Computed values

1. AlInS3 (P61): DFT-r2SCAN hydrostatic piezoelectric charge coefficient 1.1 pC/N, lowest principal piezoelectric d coefficient (E ∥ polar axis) -0.9 pC/N, largest shear component of the piezoelectric tensor dij 3.4 pC/N, maximum thickness-shear mode (TSM) coupling k² 0.3 %